Calculated properties

Calculations on Ta2NbP3 in No. 164 with PET-OMat-S (machine-learned potential) yield a lowest zone-center optical phonon frequency (negative if imaginary) of 56.22 cm-1.

With MEAM (force field), we obtain for Fe7Co in No. 71 a lowest zone-center optical phonon frequency (negative if imaginary) of 70.15 cm-1.

Calculations on marcasite-type FeSe2 in Pnnm with DFT-PBE yield a lowest zone-center optical phonon frequency (negative if imaginary) of 144.3 cm-1.

With DFT-PBEsol, we obtain for MgGeN2 in R-3m (+2% biaxial strain in the (0001) plane) a lowest zone-center optical phonon frequency (negative if imaginary) of 200.1 cm-1, a mean electronic dielectric constant ε∞ of 6.632, a mean long-wavelength refractive index of 2.575 and an extraordinary minus ordinary refractive index of -0.247.

Calculations on GaAl3N4 in P-43m with DFT-PBEsol yield a lowest zone-center optical phonon frequency (negative if imaginary) of 242.7 cm-1, a mean electronic dielectric constant ε∞ of 4.922, a mean long-wavelength refractive index of 2.219 and an extraordinary minus ordinary refractive index of 0.000.

With rigid-ion Morse (force field), we obtain for MgCoO2 in Ama2 a lowest zone-center optical phonon frequency (negative if imaginary) of 62.01 cm-1.

With DFT (LDA), we obtain for Pb2SeTe in No. 156 a lowest zone-center optical phonon frequency (negative if imaginary) of 29.67 cm-1.

Calculations on InSbSTe2 in No. 160 with PET-OMat-S (machine-learned potential) yield a lowest zone-center optical phonon frequency (negative if imaginary) of 24.59 cm-1.

With PBE+D3(BJ), we obtain for In4TeSeS2 in No. 156 a lowest zone-center optical phonon frequency (negative if imaginary) of 17.51 cm-1.

Calculations on fluorite-type PtGa2 in No. 225 ((001) plane strained biaxially by +0.8%) with DFT-PBE yield a lowest zone-center optical phonon frequency (negative if imaginary) of 151.9 cm-1.

Calculations on SiC in P63/mmc (at 2 GPa) with vdW-DF2 yield a lowest zone-center optical phonon frequency (negative if imaginary) of 38.28 cm-1.

Calculations on SnGeSi2O8 in No. 5 with DFT (LDA) (remark: doubtful: it relaxed to a cell whose proportions differ from the given one's by over 8%) yield a lowest zone-center optical phonon frequency (negative if imaginary) of 78.14 cm-1.

Calculations on AuPSn2O6 in No. 25 with MACE-MPA-0 (machine-learned potential) yield a lowest zone-center optical phonon frequency (negative if imaginary) of -409.9 cm-1.

Calculations on ZrO2 in P42/nmc with DFT-PBE yield a lowest zone-center optical phonon frequency (negative if imaginary) of 73.16 cm-1.

Calculations on PbSn in R-3m (-3% biaxial strain in the (10-10) plane) with DFT (LDA) yield a lowest zone-center optical phonon frequency (negative if imaginary) of 33.39 cm-1.

With DFT-PBEsol, we obtain for vacancy-ordered double perovskite Cs2PdI6 (+2% strain along [110], no Poisson relaxation) a lowest zone-center optical phonon frequency (negative if imaginary) of 26.95 cm-1.

With GFN1-xTB (tight binding), we obtain for Ga2AlAs3 in No. 156 (+2% strain along [11-20], no Poisson relaxation) a lowest zone-center optical phonon frequency (negative if imaginary) of 44.09 cm-1.

Calculations on TaZr2C2N in No. 156 with PET-OMAD-S (machine-learned potential) yield a lowest zone-center optical phonon frequency (negative if imaginary) of 111.9 cm-1.

Calculations on 1T-SnS2 (shear strain of +1.8% between the [1-100] and [0001] directions) with PET-OMat-S+D3(BJ) (machine-learned potential) yield a lowest zone-center optical phonon frequency (negative if imaginary) of 196.1 cm-1.

With PET-OMat-S (machine-learned potential), we obtain for AuCdSb in No. 216 a lowest zone-center optical phonon frequency (negative if imaginary) of 59.24 cm-1.

Calculations on In2O in No. 224 with DFT-PBEsol yield a lowest zone-center optical phonon frequency (negative if imaginary) of -86.79 cm-1.

Calculations on LiCoSc2 in No. 225 with SevenNet-0 (machine-learned potential) yield a lowest zone-center optical phonon frequency (negative if imaginary) of 72.96 cm-1.

With PET-OMat-S (machine-learned potential), we obtain for CsLu2CAs in No. 99 a lowest zone-center optical phonon frequency (negative if imaginary) of 43.47 cm-1.

Calculations on Hf2TiNb3N6 in No. 156 with PET-OMAD-S (machine-learned potential) yield a lowest zone-center optical phonon frequency (negative if imaginary) of 75.57 cm-1.